First-principles data

* triclinic Cs3NiO2(O2)2 in P1, No. 1: r²SCAN+U volume per atom 23.0 Å³ per atom
* hexagonal Ba2AlSi3 in P6/mmm, No. 191: r²SCAN net spin moment 0.00 μB/atom